When Ta(NH3)I2* dissociation to Ta(NH3)I* + I* over ε-TaN(10-11) with N termination is calculated with rev-vdW-DF2, the Ta-I bond length in the transition state (breaking bond) is 3.30 Å, the rigid-slab imaginary frequency at the first-order saddle point, given as a positive number is 17 1/cm, the Bader charge on the adsorbate in the transition state (net) is 0.29 e and the ZPE correction to E_a,fwd is -0.01 eV.